Calculated properties

## Si0.5Ge0.5(100) dimer row with OH on Si and H on Ge in every dimer, alternating side to side, band of the bend of GeH bonded to Ge and two Si (the lower in wavenumber of 2 such; one mode per cell) at the reacting site after the step O-H* + MoO2Cl2 → O-MoO2Cl* + HCl, 1.2 nm² cell
rev-vdW-DF2 results
remark: not checked against measurements; one random arrangement of the alloy; the product may have lower forms
infrared intensity per cell for polarization perpendicular to the surface: 0.0 km/mol

## cluster of 2 Re atoms on α-cristobalite SiO2(101) terminated by 2.4 OSi(CH3)3 and 2.4 OH groups per square nanometer, lowest form found, unreacted with the surface
rev-vdW-DF2 results
remark: the same calculation in r2SCAN+rVV10 missed its lab check; may include a change of the surface itself; an atom lies within the surface; rests on an intact structure that is metastable against reacting with the surface
E/atom above the bulk metal: 5.46 eV
binding energy per atom relative to free atoms (positive = bound): 2.62 eV